DFT results

Compound; System; Method; Remark; Net s spin on the atom (in its PAW sphere) [electrons]; Net p spin on the atom (in its PAW sphere) [electrons]; Net d spin on the atom (in its PAW sphere) [electrons]
amorphous InGaZnO4 (cooled at 3 K/ps); "In atom (neighbours O at 2.09, 2.12, 2.15, 2.17 and 2.21 Å; nearest metal Ga at 3.00 Å; 2.11 Å from the defect) at an O vacancy (charge +1; the missing O was bonded to 1 In, 1 Ga and 2 Zn; nearest metals Ga at 1.6 Å, In at 2.1 Å, Zn at 2.5 Å, Zn at 2.5 Å and Zn at 3.7 Å)"; LAK on r²SCAN geometries; "a learned potential made the glass; this form is never the stable one in HSE06"; 0.008; 0.010; 0.009